Computed values

MACE-MPA-0 (machine-learned potential) run on ordered LiMg0.5Hg0.5 (P4/mmm) (remark: doubtful: the cell and its end members may not have kept one structure) finished: energy of mixing from LiHg and LiMg in the Pm-3m structure = -34.61 meV/atom